Simulation summary

RuAl(110) (clean surface), surface Al atom (bonded to 6 Ru and 2 Al, and to F of the adsorbate; 0.1 Å above the adsorbate-free surface's top heavy atom) beside reacted SF6 (split into F3S (on Ru), 2 × F (on Al and Ru) and F (on Al)), at a coverage of 1.00/nm²
functional: PBEsol ΔSCF on r2SCAN+rVV10 geometries
remark: its lab check passed, but had no case like this; other products may be lower
core-level Al 2p3/2 binding-energy shift (relative to the substrate's own line): 0.63 eV

OH-terminated amorphous Al$_2$O$_3$ (7.2 OH nm⁻²), surface Al atom (bonded to 4 O, and to O of the adsorbate; 3.2 Å below the adsorbate-free surface's top heavy atom; one of 2 alike) beside reacted MeCHO (bonded to the surface, from which H2O came loose), at a coverage of 0.90/nm²
functional: r2SCAN ΔSCF on r2SCAN+rVV10 geometries
remark: one small patch, and a learned potential made the glass; the surface is metastable, as it has a lower form; other products may be lower
core-level Al 2p3/2 binding-energy shift (relative to the substrate's own line): 0.52 eV
initial-state part of the Al 2p3/2 shift (relative to the substrate's own line): 0.43 eV
final-state (screening) part of the Al 2p3/2 shift (relative to the substrate's own line): 0.09 eV

NiAl(110) (clean surface), surface Al atom (bonded to 6 Ni and 4 Al, and to O of the adsorbate; 0.1 Å above the adsorbate-free surface's top heavy atom) beside intact adsorbed H2O2, at a coverage of 1.08/nm²
functional: r2SCAN ΔSCF on r2SCAN+rVV10 geometries
remark: its lab check passed, but had no case like this; at best metastable, as a reacted form is lower
core-level Al 2p3/2 binding-energy shift (relative to the substrate's own line): 0.33 eV
initial-state part of the Al 2p3/2 shift (relative to the substrate's own line): 0.44 eV
final-state (screening) part of the Al 2p3/2 shift (relative to the substrate's own line): -0.11 eV

AlN(10$\bar{1}$0) (clean surface), surface Al atom (bonded to 3 N, and to N of the adsorbate; 0.1 Å below the adsorbate-free surface's top heavy atom) beside intact adsorbed NF3, at a coverage of 1.08/nm²
functional: PBEsol ΔSCF on r2SCAN+rVV10 geometries
remark: its lab check passed, but had no case like this; at best metastable, as a reacted form is lower
core-level Al 2p3/2 binding-energy shift (relative to the substrate's own line): 0.74 eV